crystal  symmetry  case  theory  remark  result  observed
NaLiCdSnTe$_4$  I$\bar{4}$, #82  -  hybrid DFT (HSE06)  -  formation energy -0.66 eV per atom  -
ordered Cd$_{0.6}$Mg$_{0.4}$S$_{0.8}$Te$_{0.2}$  R3m, #160  -  DFT (r2SCAN)  -  computed band gap 1.00 eV  -
Sr$_2$Cr$_3$As$_2$O$_2$  I$\bar{4}$m2, #119  P = 8 GPa  MACE-MPA-0 (machine-learned potential)  without LO-TO splitting  highest zone-center phonon 556 cm⁻¹  -
B2PSb  R3m  +2% uniaxial strain along [11-20]  DFT (r2SCAN)  -  computed smallest direct gap 0.964 eV  -
RaSrBr4  R-3m  -  r2SCAN+rVV10  doubtful: it includes the strain energy of another functional's geometry  formation energy -2.64 eV per atom  -
Mo2W2Se3S5  Cm  -  GFN1-xTB (tight binding)  doubtful: it relaxed to a cell whose proportions differ from the given one's by over 8%  highest zone-centre vibration of the computed cell 429.6 cm⁻¹; energy of mixing from MoWSe4 and MoWS4 in the P-6m2 structure -31.71 meV/atom  -
ordered Rb$_{0.25}$Li$_{1.75}$O  P$\bar{4}$3m, #215  -  DFT (r2SCAN)  -  formation energy -1.60 eV per atom  -
Hf3TaBi2P2  P3m1  -  hybrid DFT (HSE06)  -  computed band gap 0.00 eV  -
rock-salt baria  Fm$\bar{3}$m, #225  -  AFQMC  -  cohesive energy 5.109 eV/atom  cohesive energy = 984 kJ/mol (heats of formation)
TiVW2N2  Imm2  -  PET-OMAD-S (machine-learned potential)  -  volume 11.4 Å³ per atom  -
LuSbO4  I41/a  -  optB86b-vdW  -  formation energy -2.54 eV per atom  -
ordered In$_{0.25}$Al$_{0.25}$Ga$_{0.5}$Te$_{0.25}$Se$_{0.75}$  Cm, #8  +0.8% isotropic strain within the (100) plane  HSE06+D3(BJ)  without LO-TO splitting  highest zone-center phonon 387 cm⁻¹  -
Cu$_5$In  P$\bar{6}$2m, #189  -  AM05  -  density of states within about 0.2 eV of the Fermi level 0.292 states/eV per atom  -
Zr$_2$HfN  P6$_3$/mmc, #194  -  DFT (r2SCAN)  -  density of states within about 0.2 eV of the Fermi level 0.846 states/eV per atom  -
LaTaN$_2$O  Pmc2$_1$, #26  -  DFT-PBEsol  -  volume 13.1 Å³ per atom  -
InGa3Sb4  R3m  -  hybrid DFT (HSE06)  -  formation energy -0.23 eV per atom  -